First-principles data

1. monoclinic K2ReI2Br4 [C2/m, #12]: HSE06 hybrid DFT computed least direct gap 2.64 eV
2. hexagonal YZnIn [P-6m2, #187]: r2SCAN meta-GGA interband ε2 (0.5 eV) 36, interband ε2 (0.75 eV) 15, interband ε2 (1 eV) 13, interband ε2 (1.25 eV) 20, interband ε2 (1.5 eV) 24, interband ε2 (2 eV) 12
3. Rb2CaZn3F12 [R-3m]: r2SCAN meta-GGA states at the Fermi level per eV per atom of its element (Ca 3d) 0.013, states at the Fermi level per eV per atom of its element (Zn 3d) 0.47, states at the Fermi level per eV per atom of its element (F 2p) 0.27
4. rhombohedral Ca3NiMnO6 [R-3c, #167]: r2SCAN+U field gradient Vzz (Ca) -1.90 ×10²¹ V/m², field gradient's asymmetry (Ca) 0.28, quadrupole coupling size (Ca) 1.88 MHz, highest NQR line (Ca) 0.399 MHz, field gradient Vzz (Ni) 4.64 ×10²¹ V/m², field gradient's asymmetry (Ni) 0.00